With DFT (PBEsol), we obtain for monoclinic NaLiSnO₃ (sodium lithium tin oxide) (space group C2) a formation energy of -1.75 eV/atom. Calculations on SrMgZn2H7F (space group Amm2) with DFT (PBEsol) yield a formation energy of -0.42 eV/atom. Calculations on trigonal ordered VMoS₀.₅Se₃.₅ (space group P3m1) with rVV10 yield a formation energy of -0.66 eV/atom. Calculations on Ag3Sc2Au2Zn (space group P-4m2) with DFT (PBEsol) yield a formation energy of -0.43 eV/atom. Calculations on AcKSe2 (space group R-3m) with DFT (PBEsol) yield a formation energy of -1.78 eV/atom. Calculations on Mo3S5Se (space group R3) with DFT-LDA yield a formation energy of -0.84 eV/atom. With r²SCAN+D3(BJ), we obtain for cubic CaSc₂O₄ (calcium scandium oxide) (space group Fd3̄m) a formation energy of -3.72 eV/atom. Calculations on orthorhombic Ca₂PdCuN₂ (calcium palladium copper nitride) (space group Pmmm) with HSE06 hybrid DFT (remark: doubtful: it includes the strain energy of another functional's geometry) yield a formation energy of -0.50 eV/atom. Calculations on Cs2SeF2Br2Cl2 (space group Fmmm) with r2SCAN meta-GGA yield a formation energy of -1.63 eV/atom. With DFT (PBEsol), we obtain for tetragonal ordered Ta₀.₃₇₅Nb₀.₆₂₅ (space group P4/mmm) a formation energy of 0.00 eV/atom. With RPA@r²SCAN, we obtain for hexagonal Ti₂Se (titanium selenide) (space group P6₃/mmc) a formation energy of -0.82 eV/atom. Calculations on Zn4SeS3F4 (space group P1) with r²SCAN+D3(BJ) (remark: doubtful: it includes the strain energy of another functional's geometry) yield a formation energy of -1.47 eV/atom. Calculations on monoclinic CsLiCdO₂ (cesium lithium cadmium oxide) (space group C2/m) with WC (remark: doubtful: it includes the strain energy of another functional's geometry) yield a formation energy of -1.45 eV/atom. With DFT (PBEsol), we obtain for tetragonal YCuGa₂Al₄ intermetallic (space group P4/mmm) a formation energy of -0.33 eV/atom. With r²SCAN-L, we obtain for RuAl2 (space group I4/mmm) a formation energy of -0.70 eV/atom. With r²SCAN+D3(BJ)-ATM, we obtain for Cs2Rb2NaLi3S4 (space group Fmm2) (remark: doubtful: it includes the strain energy of another functional's geometry) a formation energy of -1.42 eV/atom. With DFT (PBEsol), we obtain for rhombohedral LiRhTe₂ (lithium rhodium telluride) (space group R3̄m) a formation energy of -0.52 eV/atom. Calculations on trigonal ordered ZrS₀.₅Se₀.₅Te (space group P3m1) with r²SCAN+D3(BJ) yield a formation energy of -1.38 eV/atom. Calculations on NiAs-type SnCu (space group P6₃/mmc) with BLYP yield a formation energy of 0.06 eV/atom. Calculations on triclinic ordered PTeSe₀.₅S₀.₅ (space group P1̄) with DFT (PBEsol) yield a formation energy of 0.01 eV/atom. With DFT (PBEsol), we obtain for hexagonal LaPtZn intermetallic (space group P6̄m2) a formation energy of -0.81 eV/atom. With rVV10, we obtain for GeBi2Te4 (space group R-3m) a formation energy of -0.19 eV/atom. As measured, it has a formation enthalpy of -0.169 eV/atom. Calculations on Sr2Fe2MnCoSi4 (space group C222) with DFT (PBEsol) yield a formation energy of -0.43 eV/atom. With HSE06 hybrid DFT, we obtain for tetragonal CoNiRu₄ intermetallic (space group P4/mmm) a formation energy of 0.37 eV/atom.